{"compound": "BaMg2P2O8", "space_group": "P-3", "method": "r2SCAN meta-GGA", "calculated band gap Eg [eV]": 5.51}
{"compound": "ZrTa2VS8", "space_group": "P2/m", "method": "HSE06+D3(BJ)", "calculated band gap Eg [eV]": 0.00}
{"compound": "manganese metagermanate ilmenite", "system": "under biaxial strain of -1.5% in the (0001) plane, other dimensions fixed", "method": "r2SCAN+rVV10", "calculated band gap Eg [eV]": 2.19}
{"compound": "half-Heusler ZrPdPb", "method": "SOGGA11-X", "calculated band gap Eg [eV]": 1.61}
{"compound": "L10 NiFe", "space_group": "P4/mmm", "method": "HSE06 hybrid DFT", "calculated band gap Eg [eV]": 0.00}
{"compound": "Pt6CdAl", "space_group": "P4/mmm", "system": "constrained to the Pt6InAl lattice", "method": "HSE06 hybrid DFT", "calculated band gap Eg [eV]": 0.00}
{"compound": "MoCu3Te4", "space_group": "P-43m", "method": "PBEsol+SOC", "calculated band gap Eg [eV]": 0.00}
{"compound": "Ca2LaInS4", "space_group": "P2/m", "system": "-2.4% isotropic strain within the (001) plane", "method": "HSE06 hybrid DFT", "calculated band gap Eg [eV]": 0.27}
{"compound": "delafossite InAgO2", "space_group": "R-3m", "method": "DFT (PBEsol)", "calculated band gap Eg [eV]": 0.26, "lab value": "band gap = 1.9 eV (α, delafossite)"}
{"compound": "UTcC2", "space_group": "Pnma", "method": "HSE12", "calculated band gap Eg [eV]": 0.00}
{"compound": "Cd2Sn2S3Se", "space_group": "R-3m", "method": "DFT (PBEsol)", "calculated band gap Eg [eV]": 0.00}
{"compound": "Ti4GaAlN2", "space_group": "P-6m2", "method": "r2SCAN meta-GGA", "calculated band gap Eg [eV]": 0.00}
{"compound": "CoPt2Ni8", "space_group": "C2/m", "system": "+1% isotropic strain within the (010) plane", "method": "HSE06 hybrid DFT", "calculated band gap Eg [eV]": 0.00}
{"compound": "ZrFeRhIn", "space_group": "F-43m", "method": "HSE06 hybrid DFT", "remark": "doubtful", "calculated band gap Eg [eV]": 0.67}
{"compound": "Co8P8Te5Se3", "space_group": "P1", "method": "TASK", "calculated band gap Eg [eV]": 0.63}
{"compound": "Li2MgTiS4", "space_group": "I-4", "method": "HSE06 hybrid DFT", "calculated band gap Eg [eV]": 3.54}